compound  symmetry  system  method  remark  result
molybdenum rhenium selenide MoReSe₄  -  atomically thin sheet, uniaxially strained by +2.25% along a shortest lattice vector  DFT-PBE  -  work function 4.23 eV
vanadium tantalum molybdenum oxide V₂TaMoO₈  Cmmm  -  SevenNet-l3i5 (machine-learned potential)  -  volume 11.4 Å³/atom
Ca3CdO4  P4/mmm  -  DFT-PBEsol  without LO-TO splitting  highest zone-center phonon 479 cm-1
calcium indium silicide CaIn₂Si₂  P4mm  -  PET-OMat-S (machine-learned potential)  -  volume 28.5 Å³/atom
Mn3Pd4O6F6  I-43m  -  PBE+U  -  lattice constant a 8.365 Å
aluminum scandium nitride Al₂ScN₃  P3m1  +1.5% axial strain in the [11̄00] direction  DFT-PBEsol  -  mean transverse strain -0.466 %
BrPPbSr  -  atomically thin sheet  PBE0@PBE  doubtful  ionization potential 6.83 eV
intermetallic Li₂Ag₄ZnPb  R3̄m  -  rSCAN  doubtful: it includes the strain energy of another functional's geometry  formation energy -0.13 eV/atom